Calculated properties

beta-Nb2C, under 3 GPa pressure; r²SCAN; density of states within about 0.2 eV of the Fermi energy: 0.397 states/eV per atom
hexagonal CuCa (#194), cell parameters taken from SrCu; HSEsol; density of states within about 0.2 eV of the Fermi energy: 0.483 states/eV per atom
tetragonal InAu8 (#139), uniaxial ε_[110] = -2.25%, ε⊥ = 0; r²SCAN (remark: doubtful); density of states within about 0.2 eV of the Fermi energy: 0.302 states/eV per atom
tetragonal PbIrBa (#129), under 4 GPa pressure; BLYP; density of states within about 0.2 eV of the Fermi energy: 0.668 states/eV per atom
orthorhombic Ru2YBP (#63); AM05; density of states within about 0.2 eV of the Fermi energy: 0.479 states/eV per atom
L12 Cu3Pd; r²SCAN+SOC; density of states within about 0.2 eV of the Fermi energy: 0.360 states/eV per atom; ⟨vF⟩: 7.293 10⁵ m/s
monoclinic InZnGeAs3 (#8), -1.5% (001) biaxial strain; optB88-vdW; density of states within about 0.2 eV of the Fermi energy: 0.026 states/eV per atom
orthorhombic PdLaSi2 (#63), +1.5% (001) biaxial strain; HISS+SOC (remark: doubtful: the k-mesh, or the interpolation on it, may be too coarse); density of states within about 0.2 eV of the Fermi energy: 0.321 states/eV per atom